First-principles data

| Crystal | Space group | Method | Remark | Enthalpy of formation [eV atom⁻¹] |
|---|---|---|---|---|
| ZrWN | P31m, No. 157 | DFT-PBEsol | - | -0.9 |
| PtSi<sub>3</sub>C<sub>3</sub>Sn | Pm, No. 6 | PET-OMAD-S (machine-learned potential) | - | 0.2 |
| MgSnS<sub>2</sub> | P6<sub>3</sub>mc, No. 186 | MS2 | doubtful: it includes the strain energy of another functional's geometry | -0.9 |
| Fe<sub>3</sub>PbSn<sub>2</sub> | P6/mmm, No. 191 | DFT-PBEsol | not the ground state | 0.1 |
| Sc<sub>3</sub>In<sub>3</sub>AlGaN<sub>8</sub> | P2/m, No. 10 | DFT-PBEsol | - | -0.8 |
| TaMoVCrC<sub>2</sub> | P4mm, No. 99 | MACE-MPA-0 (machine-learned potential) | - | -0.3 |
| Cd<sub>3</sub>Pd<sub>3</sub>Zn<sub>2</sub> | Immm, No. 71 | rev-vdW-DF2 | doubtful: it includes the strain energy of another functional's geometry | -0.3 |
| Y<sub>3</sub>ScC<sub>2</sub>S<sub>2</sub> | P3m1, No. 156 | DFT-r2SCAN | - | -1.6 |
| K<sub>2</sub>TlInBr<sub>4</sub> | P2/m, No. 10 | r2SCAN+SOC | - | -1.5 |
| Sc<sub>2</sub>HfIr<sub>2</sub> | P-3m1, No. 164 | vdW-DF3-opt2 | - | -0.9 |
| HfIrAg2 | P4/mmm | PET-OMAD-S (machine-learned potential) | - | -0.2 |
| HfSnO<sub>4</sub> | Pmn2<sub>1</sub>, No. 31 | RPA@r2SCAN | doubtful: it includes the strain energy of another functional's geometry | -2.6 |
| Cs<sub>2</sub>Pd<sub>3</sub>Se<sub>4</sub> | Fmmm, No. 69 | MS2 | doubtful: it includes the strain energy of another functional's geometry | -0.8 |
| Heusler LuCu2In | Fm-3m | PET-OMat-S (machine-learned potential) | - | -0.3 |
| Na2MnI5Br | I4mm | DFT-r2SCAN | - | -1.0 |
| Zr<sub>3</sub>Ag<sub>3</sub>Cu<sub>2</sub> | P-62m, No. 189 | DFT-PBEsol | - | -0.1 |
| Mg2Zn2Se3S | C2 | PET-OMat-S (machine-learned potential) | - | -1.0 |
| BaAl<sub>3</sub>Si | I4mm, No. 107 | MS0 | - | -0.3 |
| HfSn<sub>3</sub>S<sub>3</sub>Se<sub>5</sub> | P3m1, No. 156 | SevenNet-0+D3(BJ) (machine-learned potential) | - | -0.7 |
| ScMn<sub>3</sub>Pb<sub>2</sub> | P-3m1, No. 164 | MACE-MPA-0 (machine-learned potential) | not the ground state | 0.2 |
| ScAl<sub>2</sub>N<sub>3</sub> | Imm2, No. 44 | DFT (LDA) | doubtful: it includes the strain energy of another functional's geometry | -1.7 |
| Mg4ZnO5 | R-3m | SCAN | doubtful: it includes the strain energy of another functional's geometry | -2.8 |
| CuAu<sub>2</sub>AsTe<sub>4</sub> | I-42m, No. 121 | MACE-MPA-0 (machine-learned potential) | - | 0.0 |
| BaSn<sub>2</sub>S<sub>3</sub> | I4/mmm, No. 139 | DFT-r2SCAN | - | -1.0 |